DFT results

| Compound | Symmetry | Theory | Effective mass of conduction electrons within the a–b plane [m_e] | Effective mass of electrons along the crystallographic c axis [m_e] |
|---|---|---|---|---|
| AgZnScCl6 | P-31c | r2SCAN | 4.1 | 8.3 |